At the HSE06 + SOC level, hole-type charge carriers in Mg2B24C [P-4n2] shows a Seebeck coefficient at 600 K (doping 1e+18 per cm³) of 715 μV/K, a Seebeck coefficient at 600 K (doping 1e+19 per cm³) of 517 μV/K, a Seebeck coefficient at 600 K (doping 1e+20 per cm³) of 321 μV/K and a Seebeck coefficient at 600 K (doping 1e+21 per cm³) of 133 μV/K.
According to r2SCAN + SOC, holes in Cu2MgSiSe2S2 [Fmm2] has a Seebeck coefficient at 600 K (doping 1e+18 per cm³) of 731 μV/K, a Seebeck coefficient at 600 K (doping 1e+19 per cm³) of 533 μV/K, a Seebeck coefficient at 600 K (doping 1e+20 per cm³) of 341 μV/K and a Seebeck coefficient at 600 K (doping 1e+21 per cm³) of 176 μV/K.